First-principles data

Calculations on Mg₂Ni₃Si₅ [Cmc2₁] with r²SCAN yield a real part of the relative permittivity at 633 nm of 3.0 and an absorptive part ε_2 of the complex permittivity for 633 nm light of 21.

With r²SCAN, we obtain for Ca₂Ni₆SiP [R3̄m] a real part of the relative permittivity at 633 nm of -7.0 and an absorptive part ε_2 of the complex permittivity for 633 nm light of 18.

Calculations on Co₂VGe [Fm3̄m] with r²SCAN yield a real part of the relative permittivity at 633 nm of 26 and an absorptive part ε_2 of the complex permittivity for 633 nm light of 13.

Calculations on La₂Ni₃CuSn₄ [P4̄m2] with r²SCAN yield a real part of the relative permittivity at 633 nm of 2.1 and an absorptive part ε_2 of the complex permittivity for 633 nm light of 13.

With r²SCAN, we obtain for Y₂PdCu [P4/mmm] a real part of the relative permittivity at 633 nm of -4.3 and an absorptive part ε_2 of the complex permittivity for 633 nm light of 7.2.

With r²SCAN, we obtain for Ba₂Pd₃Sn₄Ge [P4̄m2] a real part of the relative permittivity at 633 nm of -7.8 and an absorptive part ε_2 of the complex permittivity for 633 nm light of 12.

With r²SCAN, we obtain for BaMg₃Cu [Pm3̄m] a real part of the relative permittivity at 633 nm of -0.55 and an absorptive part ε_2 of the complex permittivity for 633 nm light of 23.

Calculations on Mg₅InSn₂ [Immm] with r²SCAN yield a real part of the relative permittivity at 633 nm of -19 and an absorptive part ε_2 of the complex permittivity for 633 nm light of 27.

With r²SCAN, we obtain for PrAlSi₂ [P3̄m1] a real part of the relative permittivity at 633 nm of 5.1 and an absorptive part ε_2 of the complex permittivity for 633 nm light of 24.

With r²SCAN, we obtain for Ni₇GaP₂ [I4/mmm] a real part of the relative permittivity at 633 nm of -7.2 and an absorptive part ε_2 of the complex permittivity for 633 nm light of 19.

Calculations on Zr6GaSb2 [P-62m] with r²SCAN yield a real part of the relative permittivity at 633 nm of -4.4 and an absorptive part ε_2 of the complex permittivity for 633 nm light of 23.

With r²SCAN, we obtain for Fe₆Zn₂B [Fm3̄m] a real part of the relative permittivity at 633 nm of -6.9 and an absorptive part ε_2 of the complex permittivity for 633 nm light of 21.

With r²SCAN, we obtain for ZrPd₂Pt [Cmcm] a real part of the relative permittivity at 633 nm of 22 and an absorptive part ε_2 of the complex permittivity for 633 nm light of 27.

Calculations on FeRh4ZnGa2 [P4/mmm] with r²SCAN yield a real part of the relative permittivity at 633 nm of 8.0 and an absorptive part ε_2 of the complex permittivity for 633 nm light of 26.

Calculations on La₂Ni₃ZnSn₄ [P4̄m2] with r²SCAN yield a real part of the relative permittivity at 633 nm of 2.6 and an absorptive part ε_2 of the complex permittivity for 633 nm light of 15.

With r²SCAN, we obtain for Ni5Cu2SiB2 [P4/mbm] a real part of the relative permittivity at 633 nm of -9.9 and an absorptive part ε_2 of the complex permittivity for 633 nm light of 16.